Computed values

DFT-PBE predicts that ordered W0.5Mo0.5Co3 in P-6m2, #187 (+2% uniaxial strain along [11-20]) has a V/N of 11.6 Å^3/atom.
DFT-PBEsol predicts that Sr2RuSnO6 in I4/m, #87 has a V/N of 12.6 Å^3/atom.
r²SCAN+D3(BJ)+SOC predicts that Ta3WC4 in Pm-3m, #221 has a calculated E_gap of 0.00 eV.
GW (G0W0@PBEsol) predicts that AlB3P4 in P-43m, #215 (+0.5% uniaxial strain along [111]) has a calculated E_gap of 1.50 eV.